{"compound": "the reaction SiHI3* → SiI3* + H* on Co/Si-terminated CoSi2(110)", "method": "optB88-vdW//rev-vdW-DF2", "remark": "the same calculation in rev-vdW-DF2 missed its lab check; it probably has a faster way to split; the saddle is mainly another motion than the bond's breaking", "activation energy (E_a) relative to the adsorbed reactant state [eV]": 0.23, "transition-state energy referenced to the vapor-phase reactant [eV]": -0.92}
{"compound": "CO adsorbed on Ni/Si-terminated NiSi(111) precovered with 8.6 CO per nm²", "system": "surface cell area 1.16 nm²", "method": "rev-vdW-DF2", "remark": "the layer rearranges into a higher form than its reference, and a lower one may exist", "total net Bader charge summed over the adsorbate atoms [e]": -0.91, "ΔWF on adsorption [eV]": 0.21, "highest adsorbate normal-mode frequency (harmonic approximation) [cm-1]": 1751}
{"compound": "w-AlN", "system": "Ga_Al-Hf_Al associate, charge 0, spin 1/2, about C1 symmetry, nucleus: Al with 4 N at 1.90 to 1.92 Å, 2.98 Å from the atom with the most spin", "method": "r²SCAN on HSE06 geometries", "remark": "the isotropic part lacks core polarization", "²⁷Al isotropic hyperfine coupling constant [MHz]": 10.1, "²⁷Al anisotropic hyperfine constant b (A∥ = a + 2b) [MHz]": 7.97}
{"compound": "a-InGaZnO₄ with 6.9 OH/nm²", "system": "reaction O-Zr(C5H5)(NMe2)2* + H2O → O-Zr(C5H5)(NMe2)(OH)* + HNMe2 (co-reactant's ligand exchange; following O-H* + ZrCp(NMe2)3 → O-Zr(C5H5)(NMe2)2* + HNMe2; the grafted Zr is bonded to two O of the surface), 1.16 nm² surface cell", "method": "r²SCAN+rVV10", "remark": "one patch of a glass that a learned potential made", "length of the newly formed Zr-O bond in the product [Å]": 2.00}
{"compound": "α-quartz SiO₂", "space_group": "P3₂21", "system": "C_Si-Fᵢ associate, total magnetic moment 0 μB for q = +1 and 1 μB for q = 0", "method": "hybrid DFT (HSE06)", "remark": "the same atoms are lower as another defect; a lower electronic state was found; it has rearranged away from the named sites; such values missed their lab check", "Franck–Condon relaxation energy in charge state +1 after a vertical transition from charge state 0 [eV]": 4.21, "Franck–Condon relaxation energy in charge state 0 after a vertical transition from charge state +1 [eV]": 4.28}
{"compound": "cubic Y₂O₃", "space_group": "Ia-3", "system": "Sb_Y, Y site, CN = 6 (O), d_avg = 2.28 Å, M = 1 μB (q = -1), 0 μB (q = -2)", "method": "hybrid DFT (HSE06)", "remark": "one charge is never the lowest (negative U); the host also self-traps holes; such barriers missed their lab check, and real ones can be far lower", "Marcus hole-capture barrier, q = -2 [eV]": 2.11}
{"compound": "hydroxylated m-HfO₂(-111) (2.3 terminal OH and 2.3 μ-OH per nm²)", "system": "band of the O-H stretch of hydrogen-bonded OH bonded to two Hf (one mode per cell) at the reacting site after the step OH* + MeSO3H → O3SMe* + H2O, cell area 1.3 nm²", "method": "r²SCAN+rVV10", "remark": "such values missed their lab check in r2SCAN+rVV10; the product may have lower forms; rough for a hydrogen-bonded group", "anharmonic wavenumber ν̃_anh (Morse approximation) [cm-1]": 3521}
{"compound": "a Si dangling bond (backed by three Si) with N in place of the Si near the interface of SiO2 on Si(001)", "system": "0.8 Å into the Si from interface 2", "method": "HISS", "remark": "one site in one model; not checked against measurements", "passivation reaction energy (negative if exothermic) exchanging atoms with N2 molecules and Si (Fermi level at mid-gap of Si) [eV]": -0.56}
{"compound": "aqueous conversion of [Ru(C2H8N2)3]³⁺ (octahedral, doublet, ligand bound by 6 amine N) to [Ru(C2H8N2)2(C2H9N2)(OH)]³⁺ (octahedral, doublet, ligand bound by 5 amine N, protonated at amine N)", "system": "balanced by liquid water; ligand, in any protonation state: ethylenediamine", "method": "ωB97M-V/SMD//B3LYP-D4 with no outer waters", "remark": "not checked against measurements", "standard Gibbs free energy change at 25 °C [kJ mol⁻¹]": 31.5}
{"compound": "gaseous Ti(NMe2)3(O2CH)", "system": "name: tris(dimethylamido)(formato)titanium", "method": "PBE0-D3(BJ)//ωB97X-D3(BJ)", "remark": "not checked against measurements", "first vertical ionization energy [eV]": 7.59, "adiabatic IE [eV]": 6.74, "adiabatic electron affinity (EA_a) [eV]": 0.77, "vertical detachment energy of the anion [eV]": 1.23}
{"compound": "RhAl", "space_group": "Pm-3m", "system": "Co on Rh's site", "method": "DFT (r2SCAN)", "net Bader charge of cobalt [e]": -1.30, "local magnetic moment on Co [μ_B]": 1.16, "trace of the relaxation volume tensor [Å^3]": -2.5, "shortest Co-Al interatomic distance [Å]": 2.53, "shortest Co-Rh interatomic distance [Å]": 2.98}
{"compound": "amorphous In-Ga oxide (In:Ga = 1:1)", "system": "O atom (bonded to 3 In and 1 Ga; to 3 In without the defect; 2.34 Å from the defect) at an O vacancy holding one H (charge +1; as H on metal; the missing O was bonded to 2 In and 1 Ga; nearest metals Ga at 1.7 Å, In at 2.2 Å, In at 2.3 Å, In at 3.6 Å and In at 3.7 Å)", "method": "DFT (r2SCAN)", "remark": "not checked against measurements; a learned potential made the glass; without the cell's charged background, about 0.2 eV higher per unit of positive charge; with the core hole its sign may differ", "initial-state O 1s core-level shift (CLS) from the mean O binding energy in the defect-free film [eV]": 0.09, "initial-state ΔBE(O 1s) vs. the same atom without the defect [eV]": 0.37}
{"compound": "HfZrO4", "space_group": "Pc", "system": "Au on Hf's site, polar orthorhombic phase, Hf and Zr in alternate (001) planes, charge -2, spin 1/2, about C1 symmetry, nucleus: Au with 4 O at 2.09 to 2.24 Å, part of the defect and with the most spin", "method": "PBEsol on HSE06 geometries", "spin-up minus spin-down electron count in the atom's Voronoi cell [electrons]": 0.490}
{"compound": "(Ba, W) co-doped monoclinic Hf₀.₅Zr₀.₅O₂ (P21/c) with 6.25% Ba and 6.25% W on the cation sites", "system": "cell and ions relaxed to zero stress, single Hf₁₄Zr₁₄Ba₂W₂O₆₄ SQS cell", "method": "r²SCAN+rVV10", "effective coordination number (ECN) of W": 5.5, "mean W bond length [Å]": 1.910, "effective coordination number (ECN) of O": 3.0, "mean O bond length [Å]": 2.099}
{"compound": "gas-phase silylation Ni(Me-amd)2 + Si2H6 → Ni(Me-amd)(SiH3) + SiH3N(C(CH3)(NCH3))(CH3)", "system": "Me-amd: N,N'-dimethylacetamidinate", "method": "ωB97X-D3(BJ)", "Δ‡S at 298 K and 1 bar (triplet path, vs. separated reactants) [J/(mol K)]": -174.1, "ZPE term in the triplet-channel enthalpy barrier referenced to infinitely separated reactants [kJ mol⁻¹]": 3.8}
{"compound": "*Mo(CH₂CHCHCH₂)₂ → *Mo(CH₂CHCHCH₂)(CH₂CHCHCH) + *H over Mo(110)", "method": "harmonic transition-state theory on rev-vdW-DF2", "remark": "this method missed its lab check on barriers", "log10(k_f/s⁻¹) at 200 °C": 8.4, "log10(k_f/s⁻¹) at 300 °C": 9.3, "log10(k_f/s⁻¹) at 400 °C": 9.9, "base-10 logarithm of the per-site reverse rate constant in s⁻¹ at 300 °C and unit coverages": 5.0}